the second intermediate in the aqueous cleavage of the Hf-O bond of Hf(OH)3-OHf(OH)3 (a cluster model of HfO2) by HF2⁻ with NH4⁺, 3 further explicit waters, etchant at 1 mol/L, its parts already together, a path on which the metal first binds the new group; at this point: with the bond whole and a new group other than water on the metal | ωB97M-V/SMD//B3LYP-D4 | Wiberg bond order (WBO) of the hafnium–oxygen bond to the leaving group: 0.43 | intrinsic atomic orbital partial charge on the central hafnium atom: 1.75 e | IAO partial charge of the leaving oxygen atom: -0.81 e
transition state in the aqueous cleavage of the Hf-O bond of Hf(OH)3-OY(OH)2(H2O) (a cluster model of doped or mixed HfO2) by water, 3 further explicit waters, in pure water, hydrolysis; at this point: Hf-O breaks | ωB97M-V/SMD//B3LYP-D4 | Wiberg bond order (WBO) of the hafnium–oxygen bond to the leaving group: 0.14 | IAO partial charge of the leaving oxygen atom: -0.66 e